compound	space group	method	result
Al₂PtIrMg₄	P6̄m2, #187	r2SCAN	density of states at the Fermi level with spin-orbit coupling 0.45 per eV per atom; cohesive energy with SOC 3.85 eV per atom
GaNi₉Sb₂	P4/mmm, #123	r2SCAN	density of states at the Fermi level with spin-orbit coupling 0.38 per eV per atom
Cu₃Pt₂Fe	Fddd, #70	r2SCAN	density of states at the Fermi level with spin-orbit coupling 0.51 per eV per atom; cohesive energy with SOC 4.59 eV per atom
GaRhU	P6̄2m, #189	r2SCAN	density of states at the Fermi level with spin-orbit coupling 0.82 per eV per atom
CrWP	Pnma, #62	r2SCAN	density of states at the Fermi level with spin-orbit coupling 0.55 per eV per atom; cohesive energy with SOC 5.05 eV per atom
Ca2MgAu7	P-4m2	r2SCAN	density of states at the Fermi level with spin-orbit coupling 0.36 per eV per atom
ZrHf₅N₃	C2/m, #12	r2SCAN	density of states at the Fermi level with spin-orbit coupling 0.41 per eV per atom; cohesive energy with SOC 6.92 eV per atom
fluorite-type PtGa2	Fm-3m	r2SCAN	density of states at the Fermi level with spin-orbit coupling 0.36 per eV per atom